Simulation summary

electron-impact ion-pair formation from gas-phase IrO₂F giving IrOF⁺ and O⁻
functional: PBE0-D3(BJ)//ωB97X-D3(BJ)
remark: not checked against measurements
thermochemical reaction threshold ΔE(0 K): 13.46 eV

CH₂CNHC* → CH₂CNC* + H* on Co(0001)
functional: optB88-vdW//rev-vdW-DF2
remark: the same calculation in rev-vdW-DF2 missed its lab check
activation energy (Ea) relative to the adsorbed reactant state: 1.21 eV

Mo(110) (clean surface), reaction Mo(NtBu)2(NMe2)2 → Mo(NtBu)2(NMe2)* + NMe2* (Mo(NtBu)2(NMe2)2 = bis(tert-butylimido)bis(dimethylamido)molybdenum) at a full inhibitor layer of acetylacetone (enol) (bound by Hacac → C5H7O2* + ½ H2; 3.3 per nm²), 1.54 nm² supercell, gas pressure 10 Pa
functional: transition-state theory on optB88-vdW//r²SCAN+rVV10
remark: not checked against measurements; from a constrained structure, not a true saddle; the final products' energy is unknown; with estimated vibrations
log10 of the net turnover frequency in s⁻¹ at 150 °C, neglecting competing reactions: -62.6
log10 of the net turnover frequency in s⁻¹ at 250 °C, neglecting competing reactions: -52.1
log10 of the net turnover frequency in s⁻¹ at 350 °C, neglecting competing reactions: -44.9

a free-standing (-101) film of 8 cation layers cut from monoclinic (P21/c) HfO2, bare
functional: one-shot HSE06 on r²SCAN+rVV10 orbitals and geometries
remark: this method missed its lab check; the k-mesh can miss a band edge
mean bulk-based ionization potential (IP) of the top and bottom surfaces: 7.79 eV

zircon-type HfSiO₄, silicon-site vacancy (V_Si), spin magnetic moments of 1 and 2 μB in charge states -1 and -2, respectively, metastable in charge state -2
functional: HISS + one-dimensional multiphonon theory with HSE06 coupling
remark: one charge is never the lowest (negative U); a lower electronic state was found; the repulsion is overstated; such values missed their lab check badly, and real capture can be far faster
σn (direct multiphonon, 300 K, q = -1): 3.8e-19 cm²

amorphous MoO3 with 4.1 OH per nm² (a model of molybdenum's native oxide) versus amorphous SiO2 with 4.1 OH per nm², initial uptake of tricarbonyl(trimethylenemethane)ruthenium after the inhibitor trimethoxy(propyl)silane (100 Pa; a layer with a one-molecule gap in each cell wherever it stays), precursor at 10 Pa
functional: transition-state theory on r²SCAN+rVV10 (no better than guessing on published processes)
remark: this method missed its lab check on sticking probabilities; first steps on ideal surfaces, not a film's selectivity; one patch of a glass that a learned potential made; the reference surface relaxed to a lower form; the slab has a lower form; this approach missed its lab check on selectivity; uptake on oxidised Mo is rough
decimal log of the ratio of uptake rates on oxidized Mo and on SiO₂ at 150 °C: 2.5

SiCH₃(ads) + H(ads) → CH₄(ads) + Si(ads) on Si-terminated CoSi₂(111)
functional: RPBE//rev-vdW-DF2
remark: not checked against measurements
ΔEr (each adsorbed species calculated separately): 0.40 eV

Cu2O(100) with 5.6 bridging OH per nm² (a model of copper's native oxide), reaction O-H* + HfCpCl3 → O-HfCl3* + CpH (HfCpCl3 = trichloro(cyclopentadienyl)hafnium), 1.43 nm² cell
functional: r²SCAN+rVV10
remark: not checked against measurements
adsorbed-product state energy with respect to the isolated reactants: -1.13 eV
reaction energy from the separated reactants to the separated products: -0.80 eV
energy of desorption of the volatile product: 0.33 eV

solution-phase reaction HF + SiH(OH)(GeH₃)(SiH₃) → SiF(OH)(GeH₃)(SiH₃) + H₂ (solvent: water), undissociated species, c = 1 mol/L, pure H2O as implicit solvent only
functional: r²SCAN-D4/SMD//B3LYP-D4
remark: checked against only a few measurements; the continuum hydrates HF too weakly
ΔG of reaction (25 °C): -113.9 kJ mol⁻¹

the reaction cyclo[C(CH2CH2)CHCHCHCHCH]* → cyclo[C(CHCH2)CHCHCHCHCH]* + H* on Ru(10-15)
functional: optB88-vdW//rev-vdW-DF2
remark: the same calculation in rev-vdW-DF2 missed its lab check
activation energy (Ea) relative to the adsorbed reactant state: 0.50 eV

low-density a-InGaZnO₄ model with ρ = 5.53 g·cm⁻³, O atom (bonded to 1 In and 2 Ga; 3.80 Å from the defect) at an O vacancy holding one H (charge -1; as H on metal; the missing O was bonded to 3 In and 1 Zn; nearest metals In at 1.7 Å, Zn at 2.0 Å, In at 2.5 Å, In at 2.7 Å and In at 2.8 Å)
functional: r2SCAN
remark: such values missed their lab check; a learned potential made the glass; it may ionize in a larger cell; metals trap two of the electrons, and in HSE06 such forms are almost never as stable as charge +1
electric quadrupole coupling constant C_Q of the O-17 nucleus: 5.91 MHz
quadrupole asymmetry parameter η: 0.31

α-quartz SiO₂ (space group P3₂21, No. 154), nitrogen–hydrogen defect pair (N_O–Hᵢ), spin-1/2 center with charge +1 and roughly C1 symmetry
functional: r²SCAN on HSE06 geometries
net spin magnetization summed over all H sites: 0.04 electrons
net spin magnetization summed over all N sites: 0.79 electrons
net spin magnetization summed over all O sites: 0.19 electrons
net spin magnetization summed over all Si sites: -0.02 electrons